the reaction SiCl2I2* → SiClI2* + Cl* on Si-terminated IrSi(011) (axes b < a < c) by rev-vdW-DF2 (remark: this method missed its lab check; only an estimate, as no saddle converged) => intrinsic activation energy of the surface step, from the adsorbed reactant 0.62 eV, ETS relative to the gas-phase reactant -0.21 eV
the reaction Ir(C2H4)* → Ir* + C2H4* on Ir(111) precovered with 3.9 I per nm², 1.03 nm² cell by optB88-vdW//rev-vdW-DF2 (remark: the same calculation in rev-vdW-DF2 missed its lab check on clean surfaces' barriers; DFT didn't follow the whole path) => intrinsic activation energy of the surface step, from the adsorbed reactant 1.25 eV, reverse activation barrier from the separately adsorbed products 0.77 eV